[r2SCAN meta-GGA] HfTiB4 (space group Immm): formation enthalpy = -1.07 eV atom⁻¹
[mBEEF] ZnLaPt2Al2 (space group P-3m1), on the lattice of MgLaPt2Al2: D(E) averaged from about 0.2 eV below to about 0.2 eV above E_F = 0.426 states/eV per atom
[MACE-MPA-0 (machine-learned potential)] Al5P3Se3 (space group Pmm2): VRH shear modulus G = 31.16 GPa, VRH-averaged elastic modulus E = 79.25 GPa, maximum zone-centre phonon frequency ω_max of the modelled cell = 433.0 cm⁻¹, Poisson's ratio (Voigt–Reuss–Hill average) = 0.272, longitudinal sound velocity v_l (polycrystalline) = 5.686 km s⁻¹, transverse acoustic velocity v_T in polycrystalline form = 3.185 km s⁻¹
[DFT (PBEsol)] La4Sn3Ge (space group Cm): formation enthalpy = -0.83 eV atom⁻¹
[HSE06+D3(BJ)] HfZrSnS6 (space group R3) (remark: without LO-TO splitting): maximum zone-center phonon frequency (no LO-TO splitting) = 344 cm⁻¹
[N12] CdHg3SeTe3 (space group R3m): cell volume per atom = 33.7 Å³/atom
[r2SCAN meta-GGA] monoclinic WO3 (space group P21/c), 5 GPa: lowest zone-center optical phonon frequency (negative if imaginary) = 49.16 cm⁻¹
[MACE-MPA-0 (machine-learned potential)] Si2Ge3C (space group Imm2), +2.25% shear strain between [010] and [100]: lowest zone-center optical phonon frequency (negative if imaginary) = 100.7 cm⁻¹
[r2SCAN+rVV10] SnGeS3 (space group R-3) (remark: doubtful: it relaxed to a cell whose proportions differ from the given one's by over 8%): bulk modulus B = 31 GPa
[r2SCAN meta-GGA] Mg3Zn2Ag3 (space group P-62m): D(E) averaged from about 0.2 eV below to about 0.2 eV above E_F = 0.300 states/eV per atom
[HSE06 hybrid DFT] Al3P2As (space group Imm2), +1.5% biaxial strain in the (100) plane: calculated bandgap energy = 2.03 eV
[WC] ZrPdSn (space group P63mc) (remark: doubtful: it includes the strain energy of another functional's geometry): total energy with respect to the F-43m structure = 53.17 meV/atom